Formula  Symmetry  Method  Minimum distance from Cu to its nearest neighbors [Å]  d_max from Cu to its first coordination shell [Å]
Cu2ZnGeSTe3  Cm  r2SCAN meta-GGA  2.271  2.584
Co-Cu-Ni compound Co2Cu5Ni5  C2/m, monoclinic  r2SCAN meta-GGA  2.460  2.575
copper tin telluride Cu2Sn2Te3  P2_1/c, monoclinic  DFT (PBEsol)  2.619  3.101
Cu2ZnSiS4 (copper zinc silicon sulfide)  Pc, monoclinic  HSE06 hybrid DFT  2.310  2.378